- C4H8N2O4 (Pbca): r2SCAN+rVV10 CBM effective mass 3.10 m_0
- C14H11N3S2 (P-1): r2SCAN+rVV10 CBM effective mass 4.60 m_0
- C15H22O3 (P1): r2SCAN+rVV10 CBM effective mass 2.40 m_0
- RbAg2Cd2Cl7 (I4/mmm): r2SCAN+rVV10 CBM effective mass 0.45 m_0
- YScH2Br4 (P-6m2): r2SCAN+rVV10 CBM effective mass 5.70 m_0
- K3AuO2 (P42/mnm): r²SCAN CBM effective mass 2.20 m_0
- NiAs-type MnSe: r²SCAN CBM effective mass 0.90 m_0
- Rb2Pu(BO3)2 (R-3m): r²SCAN CBM effective mass 6.60 m_0
- Li2Ni2PtO6 (C2/m): r2SCAN+U CBM effective mass 1.60 m_0
- KNaCdO2 (C2/m): r²SCAN CBM effective mass 0.40 m_0
- MgNiPuO6 (C2/c): r2SCAN+U CBM effective mass 3.90 m_0
- RbHgIF2 (P2_1/m): r2SCAN+rVV10 CBM effective mass 0.59 m_0
- K4Ge9O20 (I41/a): r²SCAN CBM effective mass 0.43 m_0
- Li2CrV(PO4)2(OH)2 (P-1): r2SCAN+U CBM effective mass 12.00 m_0
- NaSi (C2/c): r²SCAN CBM effective mass 0.44 m_0
- Nd5As2O10Cl (C2/m): r²SCAN CBM effective mass 0.83 m_0